DFT results

When the band of the Hf-Cl stretch of Cl bonded to Hf (mixed with the torsion of OH bonded to Si; one mode per cell) at the reacting site after the step O-HfCl3* + O → O-HfOCl2* + Cl (earlier: HfCl4 binds at O-H and loses Cl as HCl) on α-cristobalite SiO₂(101) with a single-silanol density of 4.9 nm⁻² (simulation cell of 1.6 nm²) is calculated with r2SCAN+rVV10 (remark: the product may have lower forms; less sure, as it couples to atoms that were held), the weight of the assigned motion in the band is 71 %.

When the band of the antisymmetric Hf-N stretch of NH2 bonded to Hf (mixed with the rock of NH2 bonded to Hf; one mode per cell) at the reacting site after the step N-Hf(NH2)(NEtMe)2* + NH3 → N-Hf(NH2)2(NEtMe)* + HNEtMe (earlier: Hf(NEtMe)4 binds at N-H and loses NEtMe as HNEtMe, then NH3 replaces the grafted group's NEtMe with NH2, releasing HNEtMe) on NH₂/NH-terminated β-Si₃N₄(0001) (6.0 NH₂ nm⁻², 6.0 NH nm⁻²) (simulation cell of 1.5 nm²) is calculated with r2SCAN+rVV10 (remark: the product may have lower forms; less sure, as it couples to atoms that were held), the weight of the assigned motion in the band is 71 %.

When the band of the scissor of CH2 bonded to C and Ir (mixed with the bend of CH bonded to two C and Ru; one mode per cell) at the reacting site after the step Ru(EtCp)2 → C14H17Ru* + H* (Ru(EtCp)2 dissociates at a C-H bond of an ethyl's CH3) on bare Ir(111) (1.0 nm² cell) is calculated with r2SCAN+rVV10 (remark: the product may have lower forms), the weight of the assigned motion in the band is 63 %.

When the band of the rock of CH3 bonded to N (the highest in wavenumber of 3 such; one mode per cell) at the reacting site before the step SiMe3* → SiMe2* + Me* (earlier: SiMe3(NMe2) dissociates at its bond to NMe2) on bare Ru(0001) surface (simulation cell of 1.0 nm²) is calculated with r2SCAN+rVV10, the weight of the assigned motion in the band is 74 %.

We ran r2SCAN+rVV10 on the band of the Hf-Cl stretch of Cl bonded to Hf (mixed with the Hf-O stretch of OH bonded to two Hf; one mode per cell) at the reacting site before the step O-H* + (O)2HfCl2* → (O)3HfCl* + HCl (earlier: HfCl4 binds at O-H and loses Cl as HCl, then the grafted group loses Cl as HCl to another O-H; one surface proton had also moved) on hydroxylated m-HfO₂(001) (7.6 μ-OH per nm²) (simulation cell of 1.1 nm²) (remark: less sure, as it couples to atoms that were held) and found that its weight of the assigned motion in the band is 57 %.

We ran r2SCAN+rVV10 on the band of the skeletal bend at C bonded to two C, Mo and N (mixed with the skeletal bend at CH bonded to two C and two Mo; the 2nd highest in wavenumber of 3 such; one mode per cell) at the reacting site after the step aniline → NHPh* + H* (aniline dissociates at a bond to H) on bare Mo(110) surface (simulation cell of 1.1 nm²) (remark: the product may have lower forms) and found that its weight of the assigned motion in the band is 23 %.

When the band of the Si-Si stretch of SiH bonded to two Cl and Si (mixed with the motion of the slab's own bonds; symmetric Si-Cl stretch of Cl bonded to Si; one mode per cell) at the reacting site after the step SiHCl3(g) → SiHCl2* + Cl* (at two neighbouring top atoms (bare Si and bare Si)) on otherwise H-covered Si(111) (1.2 nm² cell) is calculated with r2SCAN+rVV10 (remark: the product may have lower forms; less sure, as it couples to atoms that were held), the weight of the assigned motion in the band is 39 %.

We ran r2SCAN+rVV10 on the band of the Al-O stretch of O bonded to Al and Hf (one mode per cell) at the reacting site after the step HfCl3* → HfCl2* + Cl* (earlier: HfCl4 dissociates at its bond to Cl) on bare α-Al2O3(0001) (1.4 nm² cell) (remark: other bonds also changed, which the equation doesn't show; the product may have lower forms; less sure, as it couples to atoms that were held) and found that its weight of the assigned motion in the band is 62 %.

We ran r2SCAN+rVV10 on the band of the skeletal bend at O bonded to Al, C and Ga (mixed with the Al-O stretch of O bonded to Al, C and Ga; one mode per cell) at the reacting site before the step O-AlMe(OiPr)* + H2O → O-Al(OH)(OiPr)* + CH4 (earlier: AlMe2(OiPr) monomer binds at O-H and loses Me as CH4) on amorphous InGaZnO₄ with a surface OH density of 6.9 nm⁻² (simulation cell of 1.2 nm²) (remark: one small patch, and a learned potential made the glass) and found that its weight of the assigned motion in the band is 22 %.